We ran r2SCAN+rVV10 on the etch step *AlF + *N + HF(g) + H2O(g) → *AlF-F + *N-H + H2O(g) (HF splitting its H-F bond over AlF and N, with H2O as the proton's relay) on AlN(0001), with three F for every four top Al atoms (at a site with one N that starts bonded to Al at 1.91, Al at 1.93, Al at 1.94 and Al at 1.95 Å, 1.00 nm² cell) (remark: not checked against measurements; other bonds change too; the polar slab has an unscreened field) and found that its ΔE on going from isolated reactants to isolated products at the preferred site among those tested is -1.56 eV.

We ran RPBE//rev-vdW-DF2 on the reaction Mo((CH3)3CN)2(N(CH3)2)2* → Mo(CH3C(CH2)(CH3)N)((CH3)3CN)(N(CH3)2)2* + H* on Mo/Si-terminated tetragonal MoSi2(110) (remark: this method puts whole depositions too far uphill) and found that its surface reaction energy ΔE, each adsorbate in its own cell is 0.33 eV.

When the reaction SiF3CH3* → CH3* + SiF3* on Si-terminated HfSi(210) (axes b < c < a) is calculated with RPBE//rev-vdW-DF2 (remark: not checked against measurements), the surface reaction energy ΔE, each adsorbate in its own cell is 0.69 eV.

When the reaction Sr-O + HF → Sr-F + H-O of one molecule with one Sr-O bond in amorphous SrTiO3 (at one 2.55 Å bond picked for a low transition state, with the attacked Sr bonded to 6 O, and the leaving O to 1 Ti and 3 Sr at angles of 93°, 100° and 143° to the bond) is calculated with r2SCAN on r2SCAN+rVV10 geometries (remark: the same calculation in r2SCAN+rVV10 missed its lab check on reaction energies; a learned potential made the glass; other bonds change too; the search is unsure in glasses with a metal; the molecule falls apart with no barrier; the attacked bond doesn't fully break), the ΔE_rxn (vs. free molecule + empty glass, negative = favourable) is -1.55 eV.

We ran r2SCAN+rVV10//rev-vdW-DF2 on the reaction Sc(N(CH3)2)* → Sc* + N(CH3)2* on Sc/Si-terminated ScSi(010) (axes c < a < b) (remark: this method puts whole depositions too far uphill) and found that its surface reaction energy ΔE, each adsorbate in its own cell is 1.01 eV.

We ran rev-vdW-DF2 on the reaction of adsorbed cyclo[C(CH₃)CH(O)CHCHCH] with adsorbed O to adsorbed cyclo[C(CH₃)CH(O)CHCCH] and OH on Ir(100) (remark: not checked against measurements) and found that its surface reaction energy ΔE, each adsorbate in its own cell is 0.24 eV.

We ran r2SCAN+rVV10//rev-vdW-DF2 on CH₃CH₂OH* dissociation to CH₂CH₂OH* + H* on CH₂CHCHCH₂/Mo(110) with 1.8 CH₂CHCHCH₂ species/nm² (1.12 nm² cell) (remark: not checked against measurements; the layer has a lower arrangement that the search missed) and found that its surface reaction energy ΔE, each adsorbate in its own cell is -0.76 eV.

We ran RPBE//rev-vdW-DF2 on the reaction CH3C(CH2)NH2* → CH3C(CH)NH2* + H* on Co/Si-terminated CoSi2(110) (remark: not checked against measurements) and found that its surface reaction energy ΔE, each adsorbate in its own cell is 0.27 eV.

We ran r2SCAN+rVV10//rev-vdW-DF2 on the step Pt(C8H12)* + O* → Pt* + cyclo-CH(O)CH₂CH₂CHCHCH₂CH₂CH* on Pt(111) (cod: 1,5-cyclooctadiene) (remark: this method puts whole depositions too far uphill) and found that its surface reaction energy ΔE, each adsorbate in its own cell is 1.30 eV.

We ran r2SCAN on r2SCAN+rVV10 geometries on the reaction Si-C + CH3OH → Si-OCH3 + H-C of one molecule with one Si-C bond in a-SiC:H (42 at.% H, Si₄₀C₄₄H₆₀) (at one 1.89 Å bond picked for a low product, with the attacked Si bonded to 4 C, and the leaving C to 1 H and 3 Si at angles of 84°, 113° and 116° to the bond) (remark: the same calculation in r2SCAN+rVV10 missed its lab check on reaction energies; the glass is a bond-switching model) and found that its ΔE_rxn (vs. free molecule + empty glass, negative = favourable) is -1.29 eV.

We ran rev-vdW-DF2 on the conversion of adsorbed CHCCHO and adsorbed oxygen into adsorbed CHCCO and adsorbed OH on Rh(100) (remark: not checked against measurements) and found that its surface reaction energy ΔE, each adsorbate in its own cell is -0.05 eV.

When the etch step (*Ge)(*Si)GeF2 + F2(g) → (*Si)GeF3 + *GeF (F2 breaking the Ge-Ge back bond; once the site has reacted with 1 F2) on Si0.5Ge0.5(100)-(2×1), with one F on each dimer atom (at the Ge that starts bonded to F at 1.72, F at 1.78, Si at 2.40 and Ge at 2.43 Å, whose 2.43 Å bond breaks, 1.22 nm² cell) is calculated with HSE06-D3(BJ)//r2SCAN+rVV10 (remark: not checked against measurements; one random arrangement of the alloy), the energy change on forming the product from the separated reactants is -5.64 eV and the E(product) − E(separated reactants) at the best site found is -5.84 eV.

When the reaction CoCl2* → CoCl* + Cl* on Al/Co-terminated CoAl(110) precovered with 6.6 H per nm² (0.91 nm² cell) is calculated with RPBE//rev-vdW-DF2 (remark: this method puts whole depositions too far uphill), the surface reaction energy ΔE, each adsorbate in its own cell is -0.66 eV.

We ran RPBE//rev-vdW-DF2 on the reaction Cu(Cp)* + O* → Cu(cyclo[CCHCHCHCH])* + OH* on Cu(111) (remark: this method puts whole depositions too far uphill; an adsorbate's ring lies on the surface, and has nearly left its metal) and found that its surface reaction energy ΔE, each adsorbate in its own cell is 0.86 eV.

When the reaction N-SiH2(NHtBu)* + H → N-SiH(NHtBu)* + H2 (hydrogen abstraction by a radical; following N-H* + SiH2(NHtBu)2 → N-SiH2(NHtBu)* + tBuNH2; the grafted Si is bonded to one NH of the surface) on β-Si3N4(0001) with 6.0 NH2 and 6.0 NH per nm² (1.50 nm² cell) is calculated with r2SCAN+rVV10 (remark: not checked against measurements), the ΔE_rxn (separated reactants → separated products) is -0.64 eV, the final-state energy with the by-product desorbed, referenced to the isolated reactants (best site found) is -0.71 eV, the net energy change for adsorption plus surface reaction, starting from separated reactants and excluding product desorption is -0.69 eV and the E_des of the gas-phase product is 0.05 eV.

We ran HSE06-D3(BJ)//r2SCAN+rVV10 on the etch step SF4(g) → 2 F (each on 2 Zr) + SF2 (on 1 O), with the surface's Zr-O parted (SF4 breaking its S-F bond) on bare monoclinic ZrO2(001) (1.07 nm² cell) (remark: not checked against measurements; the surface is metastable, as it has a lower form) and found that its energy of the product relative to the separated reactants is -5.18 eV.

When the etch step *NiCl + *Cl → NiCl2(g) (the Ni is an adatom, and takes Cl from the terrace) on Ni(111) + 4.8 Cl nm⁻² (terrace) (0.83 nm² cell) is calculated with rev-vdW-DF2//r2SCAN+rVV10 (remark: not checked against measurements; another form of the site takes a further ligand with no barrier), the E_rxn to the adsorbed product state is -0.23 eV and the reaction energy to the adsorbed product in its most stable configuration found is -0.47 eV.

When the reaction Cu(C2H4)* → Cu* + C2H4* on Al/Cu-terminated θ-CuAl2(101) is calculated with r2SCAN+rVV10//rev-vdW-DF2 (remark: this method puts whole depositions too far uphill), the surface reaction energy ΔE, each adsorbate in its own cell is 0.11 eV.

We ran r2SCAN on r2SCAN+rVV10 geometries on the reaction Ta-O + HCl → Ta-Cl + H-O of one molecule with one Ta-O bond in amorphous-phase Ta₂O₅ (at one 1.92 Å bond picked for a low product, with the attacked Ta bonded to 5 O, and the leaving O to 2 Ta at an angle of 132° to the bond) (remark: the same calculation in r2SCAN+rVV10 missed its lab check on reaction energies; a learned potential made the glass; other bonds change too; the search is unsure in glasses with a metal; the molecule splits at another bond first; the attacked bond doesn't fully break) and found that its ΔE_rxn (vs. free molecule + empty glass, negative = favourable) is -0.72 eV.

We ran optB88-vdW//rev-vdW-DF2 on the elementary step cyclo[CH(SiCl₃)CHCHCHCH]* → (Cp)* + SiCl₃* on Si/Ti-terminated (131) C54-TiSi₂ in the a < b < c axis convention (remark: not checked against measurements) and found that its surface reaction energy ΔE, each adsorbate in its own cell is -2.16 eV.

When the reaction CH3OH* → CH3O* + H* on Ru(0001) precovered with 1.3 cod per nm² (1.59 nm² cell, cod: 1,5-cyclooctadiene) is calculated with optB88-vdW//rev-vdW-DF2 (remark: not checked against measurements), the surface reaction energy ΔE, each adsorbate in its own cell is -0.67 eV.

We ran optB88-vdW//rev-vdW-DF2 on the decomposition of chemisorbed or physisorbed CH₄ to surface-bound CH₃ and H on Si/Ti-terminated Ti₅Si₃(0001) (remark: not checked against measurements; the program warned about an electronic state) and found that its surface reaction energy ΔE, each adsorbate in its own cell is -1.79 eV.

When the reaction Al(EtCp)I2* → AlI2* + (EtCp)* on Al-terminated Ni2Al3(10-11) is calculated with RPBE//rev-vdW-DF2 (remark: this method puts whole depositions too far uphill; an adsorbate's ring lies on the surface, and has nearly left its metal), the surface reaction energy ΔE, each adsorbate in its own cell is -0.53 eV.

When the reaction Al(N(CH3)2)2(Cp)* → Al(N(CH3)2)2* + (Cp)* on Al/Cu-terminated η2-CuAl(001) (axes b < c < a) is calculated with r2SCAN+rVV10//rev-vdW-DF2 (remark: this method puts whole depositions too far uphill; an adsorbate's ring lies on the surface, and has nearly left its metal), the surface reaction energy ΔE, each adsorbate in its own cell is -0.35 eV.